Q: What does MACE-MPA-0 (machine-learned potential) give for CuSe (space group P63mc, #186) (remark: doubtful: it includes the strain energy of another functional's geometry)?
A: The heat of formation is -0.1 eV per atom.
Experimentally, CuSe (α, P63/mmc) has a formation enthalpy of -39.5 kJ/mol (298 K).

Task: estimate the r2SCAN result for ZrTiSi4 (space group Amm2, #38) (remark: doubtful: it includes the strain energy of another functional's geometry).
Answer: heat of formation -0.6 eV per atom

Q: What does LDA give for K2Te3 (space group Pnma, #62)?
A: The heat of formation is -0.7 eV per atom.

Task: estimate the PBEsol result for Ca2GaGe (space group Amm2).
Answer: heat of formation -0.6 eV per atom

Task: estimate the PBEsol result for Al4HfZrC5 (space group R3m, #160).
Answer: heat of formation -0.4 eV per atom

Q: What does MACE-MPA-0 (machine-learned potential) give for VNbN2 (space group P3m1) (remark: doubtful: it relaxed to a cell whose proportions differ from the given one's by over 8%)?
A: The heat of formation is -0.9 eV per atom.

Q: What does WC give for Sc5In2N7 (space group R-3m)?
A: The heat of formation is -1.7 eV per atom.

Task: estimate the LDA result for BiTaCl8 (space group P2, #3) (remark: doubtful: it includes the strain energy of another functional's geometry).
Answer: heat of formation -1.4 eV per atom

Q: What does RPBE give for BaZn2B2 (space group I4/mmm, #139) (remark: doubtful: it includes the strain energy of another functional's geometry)?
A: The heat of formation is 0.3 eV per atom.

Q: What does SevenNet-l3i5 (machine-learned potential) give for LiHg3O2 (space group R-3m, #166)?
A: The heat of formation is -0.3 eV per atom.

Task: estimate the PET-MAD-S 1.6 (machine-learned potential) result for a free-standing 2D crystal of CdP2SnS6.
Answer: heat of formation -0.5 eV per atom

Q: What does r2SCAN give for Ag11CuSn4 (space group Fmm2, #42)?
A: The heat of formation is 0.0 eV per atom.

Q: What does r2SCAN give for Hg5SeTe4 (space group R3m, #160)?
A: The heat of formation is -0.2 eV per atom.

Task: estimate the LDA result for Co3Cu (space group P-6m2, #187) (remark: doubtful: it includes the strain energy of another functional's geometry).
Answer: heat of formation 0.1 eV per atom

Task: estimate the r2SCAN result for BaCaHf2O6 (space group P4/mmm) (remark: doubtful: it includes the strain energy of another functional's geometry).
Answer: heat of formation -3.7 eV per atom

Q: What does WC give for Cs2CuGaI6 (space group Fm-3m, #225) (remark: doubtful: it includes the strain energy of another functional's geometry)?
A: The heat of formation is -1.1 eV per atom.

Task: estimate the PET-OMat-S (machine-learned potential) result for Hf3W3Al2C4 (space group P-3m1, #164).
Answer: heat of formation -0.5 eV per atom

Task: estimate the LDA result for Na2TaNbO6 (space group R-3, #148) (remark: doubtful: it includes the strain energy of another functional's geometry).
Answer: heat of formation -2.9 eV per atom

Task: estimate the PBE result for GaBAsSb (space group R3m, #160).
Answer: heat of formation 0.2 eV per atom

Task: estimate the PBE+D3(BJ) result for Hg3S2Se (space group C2, #5).
Answer: heat of formation -0.2 eV per atom

Q: What does PBE give for Li6CdCl8 (space group Fm-3m, #225)?
A: The heat of formation is -1.7 eV per atom.

Task: estimate the MACE-MPA-0 (machine-learned potential) result for Pb2SnTiO6 (space group P4mm, #99).
Answer: heat of formation -2.0 eV per atom

Task: estimate the SevenNet-l3i5 (machine-learned potential) result for trirutile ZnTa2O6.
Answer: heat of formation -2.5 eV per atom

Task: estimate the PBE result for wurtzite SiGe.
Answer: heat of formation 0.0 eV per atom